TlNbO4 (P2/c) / r²SCAN+D3(BJ) (remark: without LO-TO splitting) / ω_max(Γ): 783 1/cm